Simulation summary

FeB-type NiY(0 1 0), thickness t = 8.2 Å; PBEsol; WF: 3.46 eV
β-N4Si3, Sb_Si, 1 of 12 replaced; PBE+D3(BJ) (remark: doubtful); cell spin magnetic moment: 0.333 Bohr magnetons; max. atomic spin moment ms: 0.052 Bohr magnetons
ScFe2 (Fd-3m), Mg substituting for Sc, 1 in 8; SevenNet-l3i5 (machine-learned potential); substitutional energy: 0.75 eV
CNbV (P3m1), B_i^0, 27-atom host supercell, chemical potentials taken from the elemental phases; r2SCAN; formation energy: -0.71 eV